Formula & Symmetry & Case & Theory & Result \\
\hline
hafnium tantalum niobium carbide (HfTaNb2C4) & #187 & -2.25% uniaxial strain parallel to [0001] & GGA-PBE & average DOS within approximately ±0.2 eV of the Fermi level 0.314 states/eV per atom; strain-induced change in total energy 12.78 meV per atom; applied uniaxial stress (σ > 0 for tension) -13.80 GPa \\
Ge2Sc2Te5 & #164 & -2.4% (0001) biaxial strain & DFT-LDA & V/N 26.3 Å³/atom \\
Na4H3F & #123 & - & r²SCAN & calculated minimum direct energy gap 5.383 eV \\
MnSbO2F2 & #15 & - & r²SCAN & maximum spin magnetic moment on a single atom 3.790 μ_B \\